DFT results

r2SCAN+U predicts that AgTiF6 in C2 has an E_form of -2.7 eV/atom.
r2SCAN gives V3CoNi2Si3 in P21/c an E_form of -0.6 eV/atom.
r2SCAN gives tetragonal Mn2RhSn in I-4m2 an E_form of -0.3 eV/atom.
r2SCAN predicts that La2AlN3 in Cmc21 (nonmagnetic calculation) has an E_form of -1.5 eV/atom.